Computed values

monoclinic (P21/c) Hf0.5Zr0.5O2 with Ba on 3.12% of the cation sites and compensating vacancies on 1.56% of the O sites (clamped to the polar phase's (111) plane at +3% biaxial strain, in its own lowest orientation, one quasi-random Zr16Hf15BaO63 cell) was studied in PBEsol (remark: not checked against measurements), where its average clamped static dielectric constant equals 21.1, its static κ normal to the film at fixed strain, with the long axis about 55° and the 2-fold axis about 55° off the film normal and the normal in the obtuse angle equals 21.6, its tr(ε∞)/3 equals 5.25, its lowest eigenvalue of the clamped static dielectric tensor equals 17.2, its middle eigenvalue of the static dielectric tensor at fixed strain equals 22.2 and its highest principal static relative permittivity at constant strain equals 23.9. Si-doped tetragonal HfO2 (P42/nmc) with 6.25% of the cation sites substituted (epitaxially strained to the (111) plane of the polar phase at +2% biaxial strain, in its own lowest-energy orientation, single Hf30Si2O64 SQS) was studied in r²SCAN (remark: the same calculation in r2SCAN+rVV10 missed its lab check; the tetragonal cell is distorted, and is tetragonal only on average), where its average clamped static dielectric constant equals 27.6, its zero-frequency out-of-plane permittivity, strain-clamped, with the fourfold axis roughly 55° from the film normal equals 27.8, its lowest eigenvalue of the clamped static dielectric tensor equals 20.8, its middle eigenvalue of the static dielectric tensor at fixed strain equals 29.9 and its highest principal static relative permittivity at constant strain equals 32.2. yttrium and gadolinium co-doped monoclinic HfO2 (P21/c) on 6.25% and 6.25% of cation sites respectively, with 3.12% of O sites vacant for charge compensation (zero stress, one Hf28Y2Gd2O62 special quasirandom structure (SQS)) was studied in r²SCAN+rVV10, where its average clamped static dielectric constant equals 17.2, its lowest eigenvalue of the clamped static dielectric tensor equals 14.8, its middle eigenvalue of the static dielectric tensor at fixed strain equals 17.6 and its highest principal static relative permittivity at constant strain equals 19.1. Within LDA, Ba-substituted m-phase ZrO2 (P21/c) with a Ba cation fraction of 3.12% and a compensating O-vacancy fraction of 1.56% (epitaxially strained to the (001) plane of the polar phase at +2% biaxial strain, in its own lowest-energy orientation, single Zr31BaO63 SQS) (remark: not checked against measurements) is found to have an average clamped static dielectric constant of 19.6, an out-of-plane static dielectric constant at constant strain, long and twofold axes lying in the film plane of 21.9, a tr(ε∞)/3 of 5.24, a lowest eigenvalue of the clamped static dielectric tensor of 16.6, a middle eigenvalue of the static dielectric tensor at fixed strain of 20.1 and a highest principal static relative permittivity at constant strain of 21.9.